First-principles data

[a calculation of effective masses (r2SCAN on HSE06's structure, without spin-orbit coupling)] In2AlN3 [Cmc21]: energy of the lowest opposite-spin conduction state above the conduction band minimum = 0.00 eV, energy separation to the next conduction band at the CBM = 2.75 eV, smallest separation ΔE_min to the next band for near-edge hole states = 0.00 eV, hole effective mass in the lightest direction = 1.61 m_e, hole effective mass in the heaviest direction = 2.28 m_e, abs(Ev↑ − Ev↓) = 0.00 eV
[a calculation of effective masses (r2SCAN on HSE06's structure, without spin-orbit coupling)] In2Te2Se [Cc]: energy of the lowest opposite-spin conduction state above the conduction band minimum = 0.00 eV, energy separation to the next conduction band at the CBM = 0.33 eV, smallest separation ΔE_min to the next band for near-edge hole states = 0.00 eV, hole effective mass in the lightest direction = 0.62 m_e, hole effective mass in the heaviest direction = 2.08 m_e, abs(Ev↑ − Ev↓) = 0.00 eV